Calculated properties

Compound  Space group  System  Functional  Remark  Surface energy [J m-2]
orthorhombic MgNiAs(210)  Pnma, #62  no spin  r2SCAN  -  0.81
hexagonal La₂Be₂GaGe(11-28)  P6₃mc, #186  -  r2SCAN  -  1.25
rhombohedral Mn₂Co₃(11-20)  R-3m, #166  -  r2SCAN  -  2.30
monoclinic Si₂B₁₁P(111)  Cm, #8  -  r2SCAN  may be polar  2.83